α-cristobalite SiO₂(101) surface with 4.9 single silanols/nm², etch step (*O)3SiF + HBr(g) → (*O)2SiBrF + *OH (HBr breaking the Si-O back bond), cell area 1.63 nm² by r2SCAN+rVV10 (remark: charges from the smooth valence density) → transition-state Bader charge q of the reacting silicon atom 3.17 e, transition-state Bader charge q of the reacting oxygen atom -1.55 e, transition-state Bader charge q of the reacting bromine atom -0.67 e, transition-state Bader charge q of the reacting hydrogen atom 0.67 e